| crystal | space group | theory | result | observed |
|---|---|---|---|---|
| AuKPd3Sr | #160 | r²SCAN | r2SCAN resistivity of a square wire of width 8 nm at 300 K 49.4 μΩ·cm | - |
| O2ScTl | #59 | r²SCAN | calculated density 6.98 g/cc | - |
| ClSZr | #63 | r²SCAN+rVV10 | volume 23.3 Å^3/atom | - |
| ThO2 | Pnma | r²SCAN with independent particles and HSE06's gap, at 589 nm | real part of the complex refractive index at 589 nm 2.18 | ThO2 (thorianite, Fm-3m): refractive index = 2.2 (at 589 nm) |
| B6CeCo12 | #166 | PBEsol, at 300 K with vibrations | atomic volume at 300 K with phonon contributions (PBEsol) 9.70 Å^3/atom | - |
| ClPb2Sb | #187 | r²SCAN+rVV10 | volume 31.9 Å^3/atom | - |
| strontium monoxide | #194 | optB86b-vdW | signed distance to the hull of all other phases (positive above) 88 meV per atom | - |
| B2C2Pr | #127 | r²SCAN | ΔHf -0.49 eV per atom | - |